DFT results

With HSE12, we obtain for iron sulfide (Fe3S4) in No. 176 a calculated band gap of 0.0 eV.
Calculations on the (010) face of barium scandium gold sulfide (BaScAuS3) in No. 11 (9.8 Å film) with HISS yield a calculated band gap of 2.4 eV.
Calculations on ordered In0.75Ga0.25As0.5Sb0.125P0.375 in No. 42 with CAM-B3LYP yield a calculated band gap of 3.0 eV.
Calculations on Sc6Al2O in Fm-3m with WC yield a calculated band gap of 0.0 eV.
Calculations on an ultrathin sheet of scandium selenide (ScSe2) in No. 2 (1 layer) with DFT (r2SCAN) yield a calculated band gap of 2.0 eV.
Calculations on AsF6K in No. 166 with WC yield a calculated band gap of 4.4 eV.
Calculations on double perovskite NbO6ScSr2 in No. 14 with DFT (r2SCAN) yield a calculated band gap of 3.5 eV.
Calculations on ordered Sc2PSe0.5S0.5 in No. 15 with DFT (PBEsol) yield a calculated band gap of 0.0 eV.
With hybrid DFT (HSE06), we obtain for ordered Hf0.25Ti2.75N4 in No. 6 a calculated band gap of 1.1 eV.
With OFR2, we obtain for Ag2HgS2SnTe2 in No. 42 a calculated band gap of 0.0 eV.
Calculations on the (101) face of Cr-Rh-Zn compound Cr2Rh3Zn in No. 123 (5.7 Å film) with HSE12s yield a calculated band gap of 0.0 eV.
With DFT (r2SCAN), we obtain for Mg4HgSeTe4 in I-4 a calculated band gap of 2.2 eV.